AgMgAlCl6 [P312, No. 149] by r2SCAN+rVV10 → calculated density 3.04 g/cm^3, signed distance to the hull of all other phases (positive above) 27 meV per atom, cohesive energy 3.52 eV/atom
NaSnP [P6_3mc, No. 186] by r2SCAN → calculated density 3.73 g/cm^3